Calculations on Ti3V3Au2 in R32 with r2SCAN meta-GGA yield a mean Bader basin volume V_Bader of Ti of 11.3 Å3, a mean Bader basin volume V_Bader of V of 13.5 Å3 and a mean Bader basin volume V_Bader of Au of 25.2 Å3. Calculations on V2RhC in R-3m with r2SCAN meta-GGA yield a mean Bader basin volume V_Bader of V of 8.7 Å3, a mean Bader basin volume V_Bader of Rh of 18.1 Å3 and a mean Bader basin volume V_Bader of C of 10.0 Å3. Calculations on Mg6HgPb2 in P-62m with r2SCAN meta-GGA yield a mean Bader basin volume V_Bader of Mg of 8.4 Å3, a mean Bader basin volume V_Bader of Hg of 52.9 Å3 and a mean Bader basin volume V_Bader of Pb of 53.1 Å3. With r2SCAN meta-GGA, we obtain for Ti3Nb2Rh2 in I4/mmm a mean Bader basin volume V_Bader of Ti of 10.6 Å3, a mean Bader basin volume V_Bader of Nb of 18.6 Å3 and a mean Bader basin volume V_Bader of Rh of 21.0 Å3. Calculations on Mg8Pd2Ag in Cm with r2SCAN meta-GGA yield a mean Bader basin volume V_Bader of Mg of 7.8 Å3, a mean Bader basin volume V_Bader of Pd of 50.4 Å3 and a mean Bader basin volume V_Bader of Ag of 46.9 Å3. With r2SCAN+U+rVV10, we obtain for Cs2WI2Cl4 in I4/mmm a mean Bader basin volume V_Bader of Cs of 37.9 Å3, a mean Bader basin volume V_Bader of W of 14.1 Å3, a mean Bader basin volume V_Bader of I of 45.9 Å3 and a mean Bader basin volume V_Bader of Cl of 31.6 Å3. With r2SCAN meta-GGA, we obtain for V2WCr6 in R-3 a mean Bader basin volume V_Bader of V of 11.5 Å3, a mean Bader basin volume V_Bader of W of 18.9 Å3 and a mean Bader basin volume V_Bader of Cr of 12.8 Å3. Calculations on Pd6PtAu3 in Pbam with r2SCAN meta-GGA yield a mean Bader basin volume V_Bader of Pd of 15.0 Å3, a mean Bader basin volume V_Bader of Pt of 16.6 Å3 and a mean Bader basin volume V_Bader of Au of 17.0 Å3. Calculations on TiGa2 in I41/amd with r2SCAN meta-GGA yield a mean Bader basin volume V_Bader of Ti of 11.3 Å3 and a mean Bader basin volume V_Bader of Ga of 17.4 Å3. With r2SCAN meta-GGA, we obtain for La6Mg23Se in Fm-3m a mean Bader basin volume V_Bader of La of 29.6 Å3, a mean Bader basin volume V_Bader of Mg of 25.0 Å3 and a mean Bader basin volume V_Bader of Se of 32.1 Å3. With r2SCAN meta-GGA, we obtain for Ta2Cr3Si in R-3m a mean Bader basin volume V_Bader of Ta of 15.1 Å3, a mean Bader basin volume V_Bader of Cr of 12.0 Å3 and a mean Bader basin volume V_Bader of Si of 15.3 Å3. With r2SCAN+rVV10, we obtain for Ba4Gd2Cd3S10 in Cmc21 a mean Bader basin volume V_Bader of Ba of 26.2 Å3, a mean Bader basin volume V_Bader of Gd of 16.8 Å3, a mean Bader basin volume V_Bader of Cd of 19.1 Å3 and a mean Bader basin volume V_Bader of S of 30.2 Å3. With r2SCAN meta-GGA, we obtain for Ca3Cu4Zn4 in Immm a mean Bader basin volume V_Bader of Ca of 14.3 Å3, a mean Bader basin volume V_Bader of Cu of 21.4 Å3 and a mean Bader basin volume V_Bader of Zn of 20.3 Å3. Calculations on K4Cr2O7 in C2 with r2SCAN+U yield a mean Bader basin volume V_Bader of K of 19.6 Å3, a mean Bader basin volume V_Bader of Cr of 7.9 Å3 and a mean Bader basin volume V_Bader of O of 18.1 Å3. With r2SCAN meta-GGA, we obtain for SrAu5 in P6/mmm a mean Bader basin volume V_Bader of Sr of 19.0 Å3 and a mean Bader basin volume V_Bader of Au of 21.8 Å3. With r2SCAN meta-GGA, we obtain for Y2V3Ge4 in P21/c a mean Bader basin volume V_Bader of Y of 15.0 Å3, a mean Bader basin volume V_Bader of V of 12.6 Å3 and a mean Bader basin volume V_Bader of Ge of 22.9 Å3.